## MoCuO₄-III (#2)
rVV10 results
remark: not the ground state
largest on-site spin moment: 0.605 μ_B

## Al₁₀AsP₇Sb₂ (#6)
PET-OMat-S (machine-learned potential) results
formation energy: -0.27 eV per atom

## HfTe₄ (#124)
r²SCAN+rVV10 results
electronic density of states near the Fermi level (within about 0.2 eV): 0.191 states/eV per atom

## In₆PAs₅ (#146), neutral arsenic vacancy (site 1 of 3), 24-atom cell, from the pure elements
r2SCAN results
defect formation enthalpy ΔH_f: 2.89 eV